manganese aluminum germanide (Mn5Al2Ge) (I4/mmm, tetragonal) | r²SCAN | formation enthalpy: -0.23 eV atom⁻¹
Sr2CuAl7 (P4mm) | r²SCAN | formation enthalpy: -0.29 eV atom⁻¹